BaPr₂CuO₅ (#127) was studied in r2SCAN, where its F_vib(50 K) equals 49 meV atom⁻¹, its F_vib(100 K) equals 46 meV atom⁻¹, its F_vib(200 K) equals 33 meV atom⁻¹, its F_vib(298 K) equals 11 meV atom⁻¹, its F_vib(600 K) equals -97 meV atom⁻¹ and its F_vib(1000 K) equals -297 meV atom⁻¹.
Within r2SCAN, Ba₃ZnON₂ (#123) is found to have a F_vib(50 K) of 36 meV atom⁻¹, a F_vib(100 K) of 31 meV atom⁻¹, a F_vib(200 K) of 9 meV atom⁻¹, a F_vib(298 K) of -22 meV atom⁻¹, a F_vib(600 K) of -160 meV atom⁻¹ and a F_vib(1000 K) of -401 meV atom⁻¹.